| compound | space group | theory | result |
|---|---|---|---|
| barium orthoarsenate (Ba3(AsO4)2) | No. 166 | the study of doping limits (r²SCAN, against HSE06's band edges) | n-type doping limit below the CBM 1.42 eV; p-type pinning level E_pin − E_VBM 1.33 eV |
| Cs3GaO3 | No. 12 | the study of doping limits (r²SCAN, against HSE06's band edges) | n-type doping limit below the CBM 0.82 eV |
| Cu2HgSSe3Sn | No. 8 | the study of doping limits (r²SCAN+rVV10, against HSE06's band edges) | n-type doping limit below the CBM -0.08 eV; p-type pinning level E_pin − E_VBM 0.04 eV; lesser of the p-type doping limit above EV and the n-type doping limit below EC -0.08 eV |
| LiCu2SbS4 | I-42m | the study of doping limits (r²SCAN, against HSE06's band edges) | n-type doping limit below the CBM 0.18 eV; p-type pinning level E_pin − E_VBM -0.49 eV |
| In2S8Zn5 | No. 119 | the study of doping limits (r²SCAN, against HSE06's band edges) | n-type doping limit below the CBM 0.31 eV; p-type pinning level E_pin − E_VBM 1.02 eV |
| P4Sr3 | No. 43 | the study of doping limits (r²SCAN, against HSE06's band edges) | n-type doping limit below the CBM -0.35 eV; p-type pinning level E_pin − E_VBM -0.17 eV |
| In6O12W | No. 148 | the study of doping limits (r²SCAN, against HSE06's band edges) | n-type doping limit below the CBM 0.02 eV; p-type pinning level E_pin − E_VBM 2.09 eV |
| As2STe2 | No. 166 | the study of doping limits (r²SCAN+rVV10, against HSE06's band edges) | n-type doping limit below the CBM 0.44 eV; p-type pinning level E_pin − E_VBM 0.16 eV; lesser of the p-type doping limit above EV and the n-type doping limit below EC 0.16 eV |
| MgS | F-43m | the study of doping limits (r²SCAN, against HSE06's band edges) | n-type doping limit below the CBM -0.62 eV; p-type pinning level E_pin − E_VBM 0.57 eV |
| Cd2Ge2AsP3 | C2 | the study of doping limits (r²SCAN+rVV10, against HSE06's band edges) | n-type doping limit below the CBM -0.02 eV; p-type pinning level E_pin − E_VBM -0.10 eV; lesser of the p-type doping limit above EV and the n-type doping limit below EC -0.10 eV |
| alpha-lead monoxide | No. 129 | the study of doping limits (r²SCAN+rVV10, against HSE06's band edges) | n-type doping limit below the CBM -0.58 eV; p-type pinning level E_pin − E_VBM 0.03 eV |
| Cd4S6Si | No. 9 | the study of doping limits (r²SCAN+rVV10, against HSE06's band edges) | n-type doping limit below the CBM -0.31 eV; p-type pinning level E_pin − E_VBM 0.67 eV; higher of the two doping limits, each measured into the gap from its band edge 0.67 eV |
| BeHg3S4 | No. 121 | the study of doping limits (r²SCAN, against HSE06's band edges) | n-type doping limit below the CBM -0.31 eV; p-type pinning level E_pin − E_VBM 0.17 eV; lesser of the p-type doping limit above EV and the n-type doping limit below EC -0.31 eV |
| Rb2MgH4 | Pnma | the study of doping limits (r²SCAN, against HSE06's band edges) | n-type doping limit below the CBM 0.62 eV |
| 2H-gallium monosulfide | - | the study of doping limits (r²SCAN+rVV10, against HSE06's band edges) | n-type doping limit below the CBM -0.31 eV; p-type pinning level E_pin − E_VBM -0.45 eV |
| β-strontium carbodiimide | - | the study of doping limits (r²SCAN+rVV10, against HSE06's band edges) | n-type doping limit below the CBM -0.59 eV; p-type pinning level E_pin − E_VBM 1.11 eV |